Calculations on Be4ZrTi in Immm (-0.5% biaxial strain in the (001) plane) with hybrid DFT (HSE06) yield a V/N of 12.3 Å³ per atom.

With AM05, we obtain for tetragonal Ag$_{5}$Al in P4/mmm (external pressure of 3 GPa) a V/N of 16.0 Å³ per atom.

With PET-MAD-S 1.6+D3(BJ) (machine-learned potential), we obtain for rhombohedral CaZn$_{3}$Se$_{4}$ in R3m a V/N of 25.0 Å³ per atom.

With DFT-LDA, we obtain for orthorhombic ScIrGa$_{2}$ in Cmcm a V/N of 16.1 Å³ per atom.

Calculations on orthorhombic GaAl$_{2}$As$_{3}$ in Cmc2$_{1}$ with DFT (PBEsol) yield a V/N of 22.8 Å³ per atom.

Calculations on Cs4Na2PAs in P-6m2 with PET-MAD-S 1.6 (machine-learned potential) yield a V/N of 39.7 Å³ per atom.

Calculations on Mg2CdZn2O5 in R-3m with DFT (PBEsol) yield a V/N of 10.2 Å³ per atom.

With r2SCAN+D3(BJ)-ATM, we obtain for Mg2CdTe3 in Cmc21 a V/N of 33.8 Å³ per atom.

Calculations on tetragonal MnZn$_{2}$CoSe$_{4}$ in P$\bar{4}$2m with DFT (r2SCAN) (remark: doubtful: the cells may be in different spin or electronic states, so their differences needn't come from the stated change) yield a V/N of 23.2 Å³ per atom.

Calculations on rhombohedral MgMn$_{3}$AuSn in R3m with DFT (r2SCAN) (remark: not the ground state; doubtful) yield a V/N of 14.9 Å³ per atom.

Calculations on tetragonal Ba$_{3}$Lu$_{2}$O$_{7}$ in I4/mmm (+1% (110) biaxial strain) with MACE-MPA-0 (machine-learned potential) yield a V/N of 17.5 Å³ per atom.

Calculations on monoclinic ZrTe$_{2}$ (zirconium ditelluride) in P2$_{1}$/m with MS0 yield a V/N of 29.3 Å³ per atom.